DFT results

We ran RPBE//rev-vdW-DF2 on formation of TiBr3* and H2* from TiHBr3* and H* on Al-terminated γ-TiAl(110) (remark: the saddle is only one stage's, and another may be higher; a lower path, on which other bonds change too, may exist; DFT didn't follow the whole path) and found that its activation energy relative to the separately adsorbed reactants is 1.38 eV. When the gas-phase dissociative electron attachment e⁻ + Mo(OEt) → Mo⁻ + OEt is calculated with ωB97M-V//ωB97X-D3(BJ) (remark: not checked against measurements; a structure keeps a stray imaginary mode), the 0 K thermochemical threshold energy is 2.37 eV.